{"formula": "amorphous SiO2 with 4.1 OH per nm²", "case": "(cyclopentadienyl)tris(dimethylamido)hafnium adsorbed on a full inhibitor layer of acetic acid (bound by AcOH + OH* → C2H3O2* + H2O; 3.4 per nm²), 1.45 nm² cell", "xc": "ωB97M-V//r²SCAN+rVV10", "remark": "not checked against measurements; one patch of a glass that a learned potential made; the slab has a lower form", "E_ads of the molecule (negative = bound) [eV]": -0.87}
{"formula": "amorphous InGaZnO4 of low density (4.75 g/cm³)", "case": "O atom (bonded to 1 In and 2 Ga; 2.99 Å from the defect) at an O vacancy holding one H (charge -1; as H on metal; the missing O was bonded to 1 In, 1 Ga and 1 Zn; nearest metals In at 2.0 Å, Zn at 2.0 Å, Ga at 2.0 Å, Ga at 3.0 Å and Zn at 3.7 Å)", "xc": "r2SCAN", "remark": "such values missed their lab check; a learned potential made the glass; it may ionize in a larger cell; metals trap two of the electrons, and in HSE06 such forms are almost never as stable as charge +1", "¹⁷O quadrupole coupling C_Q (eQV_zz/h) [MHz]": 5.03, "asymmetry parameter of the nuclear quadrupole interaction": 0.74}